Calculated properties

[r2SCAN on r2SCAN+rVV10 geometries] a free-standing (101) film of 6 cation layers cut from tetragonal (P42/nmc) ZrO2, indexed on a 3.6 × 3.6 × 5.2 Å cell, with 2 H2O taken up on each face, doped with 1 Ti for Zr per 45 Å² cell, dopants in the second cation layer (remark: the same calculation in r2SCAN+rVV10 missed its lab check): dopant segregation energy from the center of the film (negative when segregation is favored) = -0.076 eV per Ti